First-principles data

With r2SCAN, we obtain for Cd3BeS3Te (R3m) a mean electron effective mass of 0.19 electron masses. With AM05, we obtain for ordered Hf0.25Zr0.75IrAs (P-43m) a mean electron effective mass of 0.08 electron masses.